DFT results

With PET-OMAD-S (machine-learned potential), we obtain for In2GaSb3 (Imm2, no. 44) a lowest zone-center optical phonon frequency (negative if imaginary) of 43.70 cm-1.

With PBEsol+D3(BJ), we obtain for PbHgSeTe (P6_3mc, no. 186) a cell volume per atom of 33 Å³/atom.

With BLYP, we obtain for Mo substituting for Nb in TaNb2C3 (P-3m1, no. 164) (1 in 8) a mean density of states in a window of roughly ±0.4 eV centred on EF of 0.352 states/eV per atom.

With RPBE, we obtain for SiGeC2 (P4/mmm, no. 123) a calculated band-gap energy of 0.0 eV.